{"compound": "Al3GaPAs3", "space_group": "Cm, No. 8", "method": "SCAN+rVV10", "calculated smallest direct gap [eV]": 1.940}
{"compound": "ordered Mg0.5Zn0.5Te", "space_group": "Pmn2_1, No. 31", "method": "HSE", "calculated smallest direct gap [eV]": 2.651}